[HSE06] m-HfO₂, Sn-La pair (Sn_Hf–La_Hf), charge 0, spin 1/2, about C1 symmetry, nucleus: Hf with 7 O at 2.00 to 2.34 Å, 2.17 Å from the atom with the most spin: net spin on the atom (in its Voronoi cell) = -0.015 electrons, net s spin on the atom (in its PAW sphere) = -0.001 electrons, net p spin on the atom (in its PAW sphere) = -0.001 electrons, net d spin on the atom (in its PAW sphere) = -0.015 electrons
[r2SCAN on HSE06 geometries] ordered Hf₀.₅Zr₀.₅O₂ (Pc), O-W pair (Oᵢ–W_Hf), polar orthorhombic phase, Hf and Zr in alternate (001) planes, charge -2, spin 1, about C1 symmetry, nucleus: Zr with 8 O at 2.06 to 2.87 Å, 3.51 Å from the atom with the most spin: net spin on the atom (in its Voronoi cell) = 0.006 electrons
[r2SCAN on HSE06 geometries] cubic GaP, Mg-Cd pair (Mg_Ga–Cd_Ga), charge -1, spin 1/2, about Cs symmetry, nucleus: P with 3 Ga at 2.33 to 2.35 Å and 1 Cd at 2.52 Å, 3.92 Å from the atom with the most spin: net spin on the atom (in its Voronoi cell) = 0.130 electrons
[r2SCAN on HSE06 geometries] 4H-SiC (P6₃mc), Sc-Mg pair (Sc_Si–Mg_Si), 4H polytype, charge +1, spin 2, on the hexagonal site of Si and the quasi-cubic site of Si, about Cs symmetry, nucleus: C with 3 Si at 1.86 to 1.88 Å and 1 Sc at 2.16 Å, with the most spin (remark: the ground state is unsure): net spin on the atom (in its Voronoi cell) = 0.552 electrons
[PBEsol on HSE06 geometries] baddeleyite (ZrO₂), Ti-F pair (Ti_Zr–F_O), charge 0, spin 1/2, on the O site with 3 Zr at a mean 2.09 Å, about C1 symmetry, nucleus: F with 1 Ti at 2.14 Å and 2 Zr at 2.18 to 2.28 Å, part of the defect, 2.14 Å from the atom with the most spin: net spin on the atom (in its Voronoi cell) = 0.015 electrons
[r2SCAN on HSE06 geometries] diamond (C), Be-As pair (Be_C–As_C), charge 0, spin 1/2, about C3v symmetry, nucleus: C with 3 C at 1.51 to 1.54 Å and 1 Be at 1.62 Å, 2.49 Å from the atom with the most spin, mean of 3 alike: net spin on the atom (in its Voronoi cell) = 0.104 electrons
[r2SCAN on HSE06 geometries] zircon (ZrSiO₄), P-P pair (P_Si–P_Si), charge +1, spin 1/2, about Cs symmetry, nucleus: P with 4 O at 1.52 to 1.55 Å, part of the defect, 3.7 Å from the atom with the most spin (remark: this charge is never the stable one): net spin on the atom (in its Voronoi cell) = 0.011 electrons
[r2SCAN on HSE06 geometries] rutile SnO₂ (P4₂/mnm), Ir substituting for Sn (Ir_Sn), charge +1, spin 1, about D2h symmetry, nucleus: Sn with 6 O at 2.05 to 2.09 Å, 3.21 Å from the atom with the most spin, mean of 2 alike: net spin on the atom (in its Voronoi cell) = -0.003 electrons
[r2SCAN on HSE06 geometries] beta-Si₃N₄, P-Hf pair (P_Si–Hf_Si), charge 0, spin 1/2, about C1 symmetry, nucleus: Hf with 5 N at 1.99 to 2.71 Å, part of the defect and with the most spin (remark: this charge is never the stable one): net spin on the atom (in its Voronoi cell) = 0.363 electrons
[DD-PBE0 on HSE06 geometries] α-quartz SiO₂, K-Al pair (Kᵢ–Al_Si), charge +1, spin 1/2, about C1 symmetry, nucleus: Si with 4 O at 1.60 to 1.63 Å, 3.47 Å from the atom with the most spin (remark: HSE06, which gave the structure, may spread the hole too far): net spin on the atom (in its Voronoi cell) = -0.001 electrons
[DD-PBE0 on HSE06 geometries] zinc blende GaAs, Ti substituting for Ga (Ti_Ga), charge 0, spin 1/2, about D2d symmetry, nucleus: Ti with 4 As at 2.51 to 2.52 Å, part of the defect and with the most spin: net spin on the atom (in its Voronoi cell) = 0.945 electrons
[PBEsol on HSE06 geometries] cubic InP (F4̄3m), vacancy-Sn pair (Vac_P–Sn_In), charge +1, spin 1/2, about Cs symmetry, nucleus: In with 4 P at 2.55 to 2.58 Å, 4.22 Å from the atom with the most spin, mean of 2 alike (remark: this charge is never the stable one): net spin on the atom (in its Voronoi cell) = 0.012 electrons
[DD-PBE0 on HSE06 geometries] wurtzite GaN, Fe-As pair (Fe_Ga–As_N), charge 0, spin 5/2, about C3v symmetry, nucleus: Fe with 3 N at 1.95 Å and 1 As at 2.30 Å, part of the defect and with the most spin: net spin on the atom (in its Voronoi cell) = 3.929 electrons
[DD-PBE0 on HSE06 geometries] c-Si, Sn-S pair (Sn_Si–S_Si), charge +1, spin 1/2, about C3v symmetry, nucleus: Si with 4 Si at 2.36 Å, 5.86 Å from the atom with the most spin, mean of 6 alike (remark: probably depends on the cell's size): net spin on the atom (in its Voronoi cell) = 0.007 electrons
[PBEsol on HSE06 geometries] α-Ge, F-vacancy pair (Fᵢ–Vac_Ge), at the measured lattice, charge -1, spin 1, about Cs symmetry, nucleus: Ge with 3 Ge at 2.45 to 2.50 Å and 1 F at 2.74 Å, with the most spin, mean of 2 alike (remark: the ground state is unsure; probably depends on the cell's size; not a gapped ground state in this method): net spin on the atom (in its Voronoi cell) = 0.223 electrons
[PBEsol on HSE06 geometries] β-Ga₂O₃ (C2/m), Ti substituting for Ga (Ti_Ga), charge 0, spin 1/2, on the Ga site with 6 O at a mean 2.00 Å, about Cs symmetry, nucleus: Ti with 6 O at 1.96 to 2.14 Å, part of the defect and with the most spin: net spin on the atom (in its Voronoi cell) = 0.656 electrons